Simulation summary

crystal & case & functional & remark & result \\
\hline
Si3N4/Si(001) & N atom (bonded to 3 Si at 1.72 to 1.78 Å; 4.2 Å from the defect's centre; 0.3 Å into the amorphous Si3N4 from the interface) at a Si vacancy (charge -1; spin moment 1 μB; 3.8 Å into the Si from the interface) in a stack & PBEsol ΔSCF on HSE06 geometries & atoms' shifts narrowly missed their lab check; one small model of the interface; atoms move off their sites & nitrogen 1s chemical shift excluding final-state screening, referred to the average photoemission line inside the amorphous Si3N4 film without the defect -0.29 eV; N 1s binding energy shift arising from final-state effects, relative to the average line inside the amorphous Si3N4 in the absence of the defect -0.48 eV \\
H–Ge(100)(2×1) with one Ge–H bond per dimer atom & N atom (in C8H24N4Ta; bonded to 2 C and Ta; N-C 1.45 Å, N-Ta 1.95 Å) of the adsorbed product of the step Ge-H* + Ta(NMe2)5 → Ge-Ta(NMe2)4* + HNMe2, surface concentration Γ = 0.78 nm⁻² & r2SCAN ΔSCF on r2SCAN+rVV10 geometries & not checked against measurements; the product may have lower forms & initial-state part of the N 1s shift relative to N bonded to 2 C and Ta in gaseous Ta(NMe2)5, a mean over 5 such atoms 2.18 eV \\
bare monoclinic HfO2(001) & N atom (bonded to N, and to Hf of the surface) of intact adsorbed N2, coverage 0.95 per nm² & r2SCAN ΔSCF on r2SCAN+rVV10 geometries & not checked against measurements; the surface is metastable, as it has a lower form & N 1s BE shift due to initial-state effects (reference: N attached to one N in an isolated N2 molecule) 1.51 eV \\